First-principles data

Task: estimate the r²SCAN+rVV10 result for the reaction [C6H5N]H* + SiH2(NEt2)2 → [C6H5N]SiH2(NEt2)* + HNEt2 (SiH2(NEt2)2 = bis(diethylamino)silane) at a full inhibitor layer of aniline (bound by aniline → C6H6N* + ½ H2; 2.7 per nm²) on bare tungsten(110) (A = 1.48 nm² per cell) (remark: an unconfirmed saddle).
Answer: TS H···N distance, shorter reacting contact 1.28 Å, larger reactive H-N separation at the transition state 1.34 Å, TS Si···N distance, shorter reacting contact 1.84 Å and larger reactive Si-N separation at the transition state 2.00 Å